AgCuIn2Se4 (No. 121), (101) facet, outermost layer half a plane of Ag, subsurface Se
functional: r2SCAN+rVV10
Δz of surface Ag (positive away from the slab center): -1.14 angstrom

Mn3ZnC (Pm-3m), (111) surface, ending in half a plane of C over Mn3Zn
functional: r²SCAN
Δz of surface C (positive away from the slab center): -0.16 angstrom